DFT results

[RPBE] Sn grain-boundary diffusion in the (11-21)[1-100] symmetric tilt GB of HCP Ru (remark: the same calculation in r2SCAN missed its lab check): migration barrier of the pair of substitutional Sn and a vacancy on Ru sites (along [1-100]) = 1.77 eV, migration barrier of the pair of substitutional Sn and a vacancy on Ru sites (along [11-2-6]) = 1.77 eV